Computed values

Task: estimate the r2SCAN with HSE06 band edges result for Ge_Zr in Ge1 O8 Zr3 (space group I-42m) (site 4d at 0 0.5 0.25) (remark: further charges may be stable).
Answer: (0/3+) transition level above the valence band 0.70 eV, (0/3+) transition level below the conduction band 5.02 eV, (2−/0) transition level above the valence band 4.48 eV and (2−/0) transition level below the conduction band 1.25 eV

Task: estimate the DD-RSH-CAM result for S vacancy in Bi2TeS2 (space group R3m) (site 3a at 0 0 0.83) (remark: further charges may be stable).
Answer: (0/2+) transition level above the valence band 1.03 eV and (0/2+) transition level below the conduction band 0.05 eV

Q: What does PBE0 give for the N_O-Sr_La complex in rhombohedral LaAlO3 (remark: N_O–Sr_La(+6) may not be converged; N_O–Sr_La(+5) may not be converged)?
A: The (5+/6+) transition level above the valence band is 0.39 eV.

Q: What does r2SCAN with HSE06 band edges give for Nb_Zr in Hf1 O8 Zr3 (space group P1) (site 1a at 0.53 1.0 0.5)?
A: The (0/+) donor level above the valence band is 3.96 eV, the (0/+) donor level below the conduction band is 1.58 eV and the (−/0) acceptor level below the conduction band is 1.15 eV.

Q: What does r2SCAN with HSE06 band edges give for Mo_V in beta-AgVO3 (space group Cm) (site 2a at 0.42 0 0.64)?
A: The (0/+) donor level above the valence band is 2.28 eV and the (0/+) donor level below the conduction band is 0.57 eV.

Task: estimate the HSE06 result for V_O in La6 O12 W1 (space group R-3) (site 18f at 0.04 0.81 0.4) (remark: further charges may be stable).
Answer: (+/2+) double donor level above the valence band 3.66 eV and (+/2+) double donor level below the conduction band 0.91 eV

Q: What does HSE06 give for V_Te in Ge3 Se2 Te1 (space group P3m1) (remark: further charges may be stable)?
A: The (2−/2+) transition level above the valence band is 0.01 eV and the (2−/2+) transition level below the conduction band is 0.69 eV.

Q: What does HSE06 give for Tl_Ag in Ag1 Te1 Tl1 (space group Pnma) (remark: further charges may be stable)?
A: The (0/2+) transition level above the valence band is 0.25 eV and the (0/2+) transition level below the conduction band is 0.84 eV.

Task: estimate the HSE06 result for V_Ca in Ca1 F1 N1 Sr1 (space group R3m) (remark: further charges may be stable).
Answer: (−/+) transition level above the valence band 1.17 eV and (−/+) transition level below the conduction band 1.68 eV

Q: What does r2SCAN with HSE06 band edges give for V vacancy in tetragonal scheelite BiVO4 (space group I41/a)?
A: The (2+/3+) triple donor level above the valence band is 0.10 eV, the (2+/3+) triple donor level below the conduction band is 3.19 eV, the (−/2+) transition level above the valence band is 1.32 eV and the (−/2+) transition level below the conduction band is 1.97 eV.

Task: estimate the r2SCAN+rVV10 with HSE06 band edges result for Mg on Li's site in Li3TlTiS4 (space group P-43m) (remark: further charges may be stable).
Answer: (−/0) acceptor level above the valence band 3.27 eV and (−/0) acceptor level below the conduction band 0.33 eV

Q: What does HSE06 give for W_Nb in scheelite-type DyNbO4 (remark: 4f levels left out)?
A: The (−/0) acceptor level above the valence band is 4.77 eV and the (−/0) acceptor level below the conduction band is 0.69 eV.

Task: estimate the HSE06 result for In_i in In3 O4 P1 (space group P6_3).
Answer: (−/+) transition level above the valence band 0.93 eV and (−/+) transition level below the conduction band 0.25 eV

Q: What does r2SCAN+rVV10 with HSE06 band edges give for Al on Zr's site in ZrNBr (space group R-3m) (remark: further charges may be stable)?
A: The (−/2+) transition level above the valence band is 0.34 eV and the (−/2+) transition level below the conduction band is 2.03 eV.

Q: What does DD-RSH-CAM give for Zr_Dy in Dy1 Se2 Tl1 (space group R-3m) (remark: 4f levels left out)?
A: The (0/+) donor level above the valence band is 1.09 eV, the (0/+) donor level below the conduction band is 0.74 eV, the (−/0) acceptor level above the valence band is 1.61 eV and the (−/0) acceptor level below the conduction band is 0.23 eV.

Task: estimate the DD-RSH-CAM result for V_Si in B3 Si1 (space group Imma) (site 8h at 0 0.15 0.0) (remark: further charges may be stable).
Answer: (−/0) acceptor level above the valence band 1.47 eV and (−/0) acceptor level below the conduction band 0.67 eV

Q: What does HSE06 give for interstitial H in Cd2SiAs4 (space group Pnma)?
A: The (−/+) transition level above the valence band is 0.25 eV and the (−/+) transition level below the conduction band is 0.52 eV.

Task: estimate the HSE06 result for W on Hf's site next to interstitial O in monoclinic HfO2 (space group P21/c) (remark: W_Hf–O_i(+2) is lower with its parts further apart).
Answer: (2+/4+) transition level above the valence band 0.61 eV and (2+/4+) transition level below the conduction band 5.11 eV

Q: What does r2SCAN+rVV10 with HSE06 band edges give for Gd_Ca in As4 Ca3 In2 (space group Pnnm) (site 2a at 0 0 0) (remark: 4f levels left out)?
A: The (0/+) donor level above the valence band is 0.87 eV and the (0/+) donor level below the conduction band is 0.01 eV.

Task: estimate the r2SCAN with HSE06 band edges result for La_Ba in Ba1 La2 O5 Pt1 (space group P4/mbm).
Answer: (−/0) acceptor level above the valence band 3.03 eV and (−/0) acceptor level below the conduction band 0.64 eV

Task: estimate the HSE06 result for Cr_Sn in Ag2 Be1 Se4 Sn1 (space group I-4).
Answer: (−/0) acceptor level above the valence band 0.69 eV and (−/0) acceptor level below the conduction band 0.74 eV

Q: What does HSE06 give for S_Tl in S3 Ta1 Tl1 (space group Pnma) (remark: further charges may be stable)?
A: The (+/3+) transition level above the valence band is 0.47 eV and the (+/3+) transition level below the conduction band is 0.62 eV.

Q: What does HSE06 give for Al on Si's site in BaSi2O5 (space group Pnma) (remark: further charges may be stable)?
A: The (0/+) donor level above the valence band is 0.35 eV and the (0/+) donor level below the conduction band is 6.26 eV.

Q: What does HSE06 give for P_W in 2H-WS2 (space group P6_3/mmc) (remark: further charges may be stable)?
A: The (−/0) acceptor level above the valence band is 0.28 eV and the (−/0) acceptor level below the conduction band is 1.27 eV.